With HSE06 on r²SCAN+rVV10 geometries, we obtain for a t-HfO$_{2}$ (001) slab in vacuum (P42/nmc, 6 cation layers) (hkl in the 3.6 × 3.6 × 5.2 Å cell setting, 2 H$_{2}$O/25 Å² adsorbed on each face) (remark: not checked against measurements; the film left that phase as it relaxed, and what it became depends on the search) a slab energy in excess of the bulk crystal and free H$_{2}$O at 0 K, divided by the total area of both surfaces of -0.452 J/m^2 and an energy with respect to the bulk monoclinic (P21/c) phase and isolated H$_{2}$O at 0 K of 35.2 meV per cation.